Computed values

CrIr3 (space group Pm-3m) by BEEF-vdW → B_0 293 GPa
ScCr2B6 (space group P6/mmm, hexagonal) by HSE06 → B_0 213 GPa
Sc3Co2Zn (space group P4/mmm, tetragonal) by PBEsol → B_0 105 GPa
Eu2H3F (space group P-3m1) by PBEsol → B_0 58 GPa
LiIrSi2O6 (space group R3) by r2SCAN → B_0 225 GPa
RbKS5 (space group Cm, monoclinic) by MACE-MPA-0 (machine-learned potential) → B_0 9 GPa
Ru4CoNi3 (space group Imm2, orthorhombic) by r2SCAN → B_0 269 GPa
Be8HfTa3 (space group Fmmm) by PET-OMat-S (machine-learned potential) → B_0 154 GPa
Cr2TaWN4 (space group P3, trigonal) by PET-OMat-S (machine-learned potential) → B_0 184 GPa
Ga2BP2As (space group I-4m2, tetragonal) by PET-OMat-S (machine-learned potential) → B_0 90 GPa
ScIrPdB2 (space group I-4m2, tetragonal), at the lattice parameters of ScIrCoB2 by PBEsol → B_0 337 GPa
MnRuRhGe (space group F-43m, cubic) by PBEsol → B_0 238 GPa
BaCoS2O8 (space group R-3) by MACE-MPA-0 (machine-learned potential) → B_0 46 GPa
Y6As2P3Te (space group C2/m, monoclinic), at the lattice parameters of La6As2P3Te by PBEsol → B_0 36 GPa
Zr4FeCu3 (space group P4/mmm, tetragonal) by SevenNet-0 (machine-learned potential) (remark: doubtful: it relaxed to a cell whose proportions differ from the given one's by over 8%) → B_0 125 GPa
InAsS2 (space group C2/m, monoclinic) by PET-OMat-S (machine-learned potential) → B_0 32 GPa
Cr3Nb7 (space group C2/m, monoclinic) by SevenNet-l3i5 (machine-learned potential) (remark: doubtful: it relaxed to a cell whose proportions differ from the given one's by over 8%) → B_0 170 GPa
Cd5Zn2Se3Te4 (space group R3m) by PBEsol → B_0 48 GPa
Ta2CoZn (space group P4/mmm, tetragonal) by PBEsol → B_0 196 GPa
WIr4Ag3 (space group I4/mmm, tetragonal) by PET-OMat-S (machine-learned potential) → B_0 197 GPa
ZrPdCuIn (space group F-43m, cubic), at the lattice parameters of TiPdCuIn by PET-OMat-S (machine-learned potential) → B_0 181 GPa
Ag7Cu (space group C2/m, monoclinic) by SevenNet-0 (machine-learned potential) → B_0 93 GPa
Sn5Ge2Pb3 (space group R3m) by MACE-MPA-0 (machine-learned potential) → B_0 34 GPa
Ta5Ni (space group Cmmm, orthorhombic) by EAM (force field) → B_0 161 GPa